1. Cs<sub>5</sub>NiPt<sub>3</sub> [P-62m]: DFT (r2SCAN) volume 40.2 Å³/atom